cubic CoPSe(001) slab (#198), t<sub>film</sub> = 8.3 Å by LDA -> VBM depth below vacuum 5.1 eV
orthorhombic Ca<sub>2</sub>O<sub>3</sub>S<sub>3</sub>Ti<sub>2</sub> (#42) by r2SCAN+D3(BJ) (remark: doubtful: it includes the strain energy of another functional's geometry) -> ΔE<sub>f</sub> -2.6 eV atom⁻¹
orthorhombic Fe<sub>5</sub>Pt<sub>3</sub> (#65), neutral iron vacancy (V<sub>Fe</sub>) (site 3 of 3), 32-atom host supercell by r²SCAN -> density of states N(E) averaged over approximately E<sub>F</sub> ± 0.4 eV 0.666 states/eV per atom, electron spin polarization in an energy window around E<sub>F</sub> -60.40 %, total spin magnetic moment of the cell 63.35 μB, largest single-site spin moment (m<sub>max</sub>) 3.276 μB
tetragonal FeIr<sub>8</sub>(100) slab (#139), t<sub>film</sub> = 8.1 Å by r²SCAN (remark: doubtful) -> density of states N(E) averaged over approximately E<sub>F</sub> ± 0.2 eV 1.090 states/eV per atom, electron spin polarization in an energy window around E<sub>F</sub> -3.21 %, largest single-site spin moment (m<sub>max</sub>) 3.151 μB
monoclinic ordered LaP<sub>0.8</sub>Sb<sub>0.2</sub>(100) slab (#12), t<sub>film</sub> = 12.4 Å by r²SCAN -> surface energy 1.4 J/m2
UNI (P4/nmm), sheet, 2 layers by HSE06+D3(BJ) -> largest single-site spin moment (m<sub>max</sub>) 1.620 μB
tetragonal Bi<sub>2</sub>LaSn (#123), neutral interstitial bismuth (Bi<sub>i</sub>), 32-atom host supercell by r²SCAN -> density of states N(E) averaged over approximately E<sub>F</sub> ± 0.4 eV 0.487 states/eV per atom
BaIrGe3 (I4mm), Pb substituting for Ge (4-fold site), 1 in 15 by optB88-vdW -> density of states N(E) averaged over approximately E<sub>F</sub> ± 0.4 eV 0.430 states/eV per atom
orthorhombic Ca<sub>2</sub>Na<sub>3</sub>O<sub>6</sub>Ta(001) slab (#70), t<sub>film</sub> = 4.9 Å by GGA-PBEsol -> VBM depth below vacuum 3.5 eV
tetragonal AlMgPt<sub>6</sub> (#123), neutral platinum vacancy (V<sub>Pt</sub>) (next to 4 Al and 8 Pt), 32-atom host supercell by r²SCAN -> density of states N(E) averaged over approximately E<sub>F</sub> ± 0.4 eV 0.665 states/eV per atom
tetragonal Al<sub>7</sub>CdIn<sub>6</sub>Mg<sub>2</sub>Sr<sub>4</sub> (#111), large pair separation by MACE-MPA-0 (machine-learned potential) -> pair association energy (negative favors association) -0.018 eV
tetragonal Ag<sub>4</sub>Al<sub>2</sub>La(100) slab (#139), t<sub>film</sub> = 7.0 Å by GGA-PBEsol (remark: doubtful) -> density of states N(E) averaged over approximately E<sub>F</sub> ± 0.2 eV 0.512 states/eV per atom